Calculated properties

LaFeSn3(100) surface (space group I4mm), 9.3 Å film by DFT (r2SCAN) → density of states within about 0.2 eV of the Fermi level 0.527 states/eV per atom, spin polarisation near the Fermi level -47.56 %, largest spin moment on one atom 2.575 μB
TiRuRhZn(110) surface (space group F-43m), 6.4 Å film by DFT-PBEsol → density of states within about 0.2 eV of the Fermi level 0.632 states/eV per atom
TlNi3O6 (space group C2/m) by DFT (r2SCAN) → density of states within about 0.2 eV of the Fermi level 0.742 states/eV per atom, shear modulus (Hill average) 29.98 GPa, Young's modulus (Hill average) 78.59 GPa, Poisson's ratio (Hill average) 0.311, longitudinal speed of sound in a polycrystal 4.282 km/s, transverse speed of sound in a polycrystal 2.244 km/s
BaIrRhCu(11-20) surface (space group R3m), 6.5 Å film by DFT (r2SCAN) → density of states within about 0.2 eV of the Fermi level 0.720 states/eV per atom, spin polarisation near the Fermi level -13.19 %, largest spin moment on one atom 0.526 μB